BH3 adsorbate on the (101) surface of α-cristobalite SiO2 with a single silanol coverage of 4.9 per nm², coverage 0.61 per nm², intact by ωB97M-V//r2SCAN+rVV10 (remark: the same calculation in r2SCAN+rVV10 missed its lab check; counts from the monomer, though the vapour can be largely dimers) -> E_ads (negative for stable adsorption) -0.84 eV
one added water molecule (whole or as two hydroxyls) in amorphous In-Ga oxide (In:Ga = 2:1), at a site beside a void where it rests at charge 0 as a whole molecule, with O bonded to In at 2.39 Å, Fermi level at the conduction band minimum, against water vapour by hybrid DFT (HSE06) (remark: a learned potential made the glass; not checked against measurements, and a related check on crystals missed; without dispersion; one site in one model) -> ΔE_f (charge 0) -0.37 eV